{"formula": "Au2Ca4Sr", "sg": "P2_1/m", "case": "(001) face, 8.1 Å film", "xc": "DFT (r2SCAN)", "γ_surf [J m-2]": 0.55}
{"formula": "Zn4Au5Ge", "sg": "P4/mmm", "case": "(110) face, 4.5 Å film", "xc": "DFT (r2SCAN)", "work function Φ [eV]": 4.64}
{"formula": "InAgNi4", "sg": "F-43m", "case": "neutral silver-on-indium antisite defect, 24-atom cell", "xc": "hybrid DFT (HSE06)", "density of states N(E) averaged over approximately E_F ± 0.4 eV [states/eV per atom]": 0.443, "DOS spin polarization near E_F [%]": -37.86, "highest spin magnetic moment among all atomic sites [μB]": 0.680}
{"formula": "Ga2Al2PAs3", "sg": "Amm2", "case": "neutral Al vacancy (next to 4 As), 32-atom cell, from the pure elements", "xc": "MACE-MPA-0 (machine-learned potential)", "formation energy E_f [eV]": 3.11}
{"formula": "NiPd2Fe4Mn", "sg": "P4/mmm", "xc": "TASK", "density of states N(E) averaged over approximately E_F ± 0.4 eV [states/eV per atom]": 0.573, "DOS spin polarization near E_F [%]": -57.83, "highest spin magnetic moment among all atomic sites [μB]": 3.537}
{"formula": "AgGaS2", "sg": "Pmn21", "case": "(100) surface, 7.8 Å film", "xc": "r2SCAN+D3(BJ)", "electron affinity [eV]": 4.04}
{"formula": "GaMnInF6", "sg": "P312", "xc": "PET-OMat-S (machine-learned potential)", "Voigt–Reuss–Hill shear modulus [GPa]": 11.90, "Young's modulus (Voigt–Reuss–Hill average) [GPa]": 31.81, "elastic stiffness c11 [GPa]": 69.49, "elastic stiffness c12 [GPa]": 40.77, "elastic stiffness c13 [GPa]": 19.81, "elastic stiffness c33 [GPa]": 31.04}
{"formula": "Sn2Pd5", "sg": "Ibam", "case": "(110) face, 11.5 Å film", "xc": "hybrid DFT (HSE06)", "remark": "doubtful: it includes the strain energy of another functional's geometry", "γ_surf [J m-2]": 1.11}
{"formula": "AlIn2La6", "sg": "P-62m", "xc": "DFT (PBEsol)", "lowest zone-center optical phonon frequency (negative if imaginary) [1/cm]": 36.21}
{"formula": "MgCd2SeTe2", "sg": "C2", "xc": "DFT (PBEsol)", "unit-cell parameter a [Å]": 7.518, "unit cell dimension b [Å]": 4.458, "c-axis lattice parameter [Å]": 10.12}
{"formula": "SnZr2", "sg": "I4/mmm", "case": "(001) face, 14.3 Å film", "xc": "DFT (PBEsol)", "density of states N(E) averaged over approximately E_F ± 0.2 eV [states/eV per atom]": 1.699}
{"formula": "MgVRuCo", "sg": "F-43m", "xc": "DFT (PBEsol)", "density of states N(E) averaged over approximately E_F ± 0.4 eV [states/eV per atom]": 0.488}
{"formula": "ordered PtS0.2Se1.8", "sg": "P3m1", "xc": "optB88-vdW", "remark": "doubtful", "density of states N(E) averaged over approximately E_F ± 0.4 eV [states/eV per atom]": 0.242}
{"formula": "epsilon1-Cu3Ge", "sg": "Pmmn", "case": "(100) surface, 4.2 Å film", "xc": "WC", "density of states N(E) averaged over approximately E_F ± 0.2 eV [states/eV per atom]": 0.402}
{"formula": "U2N2Te", "sg": "P-3m1", "case": "neutral missing uranium atom, 30-atom cell", "xc": "hybrid DFT (HSE06)", "density of states N(E) averaged over approximately E_F ± 0.4 eV [states/eV per atom]": 0.232, "DOS spin polarization near E_F [%]": 98.81, "total spin magnetic moment of the cell [μB]": 18, "highest spin magnetic moment among all atomic sites [μB]": 1.617}
{"formula": "ordered In0.5Ga0.5AlO3", "sg": "R3m", "case": "substitutional zinc on the gallium site, 1 in 4", "xc": "r2SCAN+rVV10", "total spin magnetic moment of the cell [μB]": 1, "highest spin magnetic moment among all atomic sites [μB]": 0.374}
{"formula": "Cr2ZnBaO8", "sg": "R-3", "case": "neutral barium-on-zinc antisite defect, 48-atom cell, from the pure elements", "xc": "DFT (r2SCAN)", "formation energy E_f [eV]": -2.64}
{"formula": "Ca3TlN", "sg": "Pm-3m", "case": "neutral Ca interstitial, 40-atom cell", "xc": "hybrid DFT (HSE06)", "density of states N(E) averaged over approximately E_F ± 0.4 eV [states/eV per atom]": 0.524}
{"formula": "Cs4RuO4", "sg": "I4/m", "case": "(100) surface, 12.8 Å film", "xc": "DFT (r2SCAN)", "remark": "not the ground state", "magnetic moment per atom [μB per atom]": 0.22}
{"formula": "Cd7S5Se2", "sg": "I-4m2", "case": "substitutional antimony on the selenium site, 1 in 4", "xc": "DFT (r2SCAN)", "remark": "doubtful", "substitution energy [eV]": 2.39}
{"formula": "Ga6Co5Fe", "sg": "Immm", "case": "(001) face, 18.1 Å film", "xc": "hybrid DFT (HSE06)", "density of states N(E) averaged over approximately E_F ± 0.2 eV [states/eV per atom]": 0.242}
{"formula": "CuNiSc", "sg": "Cmcm", "case": "(100) face, 7.9 Å film", "xc": "DFT (LDA)", "density of states N(E) averaged over approximately E_F ± 0.2 eV [states/eV per atom]": 0.694}
{"formula": "famatinite-type In0.25Ga0.75N", "case": "neutral gallium-on-indium antisite defect, 32-atom cell, from the pure elements", "xc": "PET-MAD-S 1.6 (machine-learned potential)", "formation energy E_f [eV]": -1.09}
{"formula": "Zn3Cd2MgO6", "sg": "Pm", "case": "neutral missing cadmium atom (site 2 of 2), 24-atom cell, from the pure elements", "xc": "DFT (PBEsol)", "formation energy E_f [eV]": 4.69}